Simulation summary

The (010) surface of GaNbO4 (space group P2/c) was studied in r²SCAN, where its ionization energy equals 7.58 eV.

tetragonal HgZnSi2As4(100) (space group I-4) was studied in r²SCAN+rVV10, where its ionization energy equals 5.07 eV.

Within r²SCAN, orthorhombic LuHf2O4N(110) (space group Cmcm) is found to have an ionization energy of 5.29 eV.

orthorhombic Hf3Ir2CuInSb2(010) (space group Imm2) was studied in PBEsol, where its ionization energy equals 4.05 eV.

Within r²SCAN+rVV10, trigonal MgAl2Sb4I8(0001) (space group P-3m1) is found to have an ionization energy of 4.99 eV.

Within r²SCAN+rVV10, monoclinic HgScInSnS6(100) (space group P2/c) is found to have an ionization energy of 5.93 eV.

The (010) surface of CuZnGa2Al(NH3)Se5S (space group Pmn21) was studied in r²SCAN+rVV10, where its ionization energy equals 1.69 eV.

tetragonal KZr2N3(101) (space group I4/mmm) was studied in r²SCAN, where its ionization energy equals 3.12 eV.

Within r²SCAN, tetragonal LaOF(101) is found to have an ionization energy of 5.79 eV.

rhombohedral NaSnP(11-20) (space group R3m) was studied in r²SCAN+rVV10, where its ionization energy equals 3.73 eV.

Within r²SCAN, the (110) surface of In2Ga13RhO24 (space group P-1) is found to have an ionization energy of 5.76 eV.

The (210) surface of GeSi4C5 (space group I-4) was studied in r²SCAN, where its ionization energy equals 5.51 eV.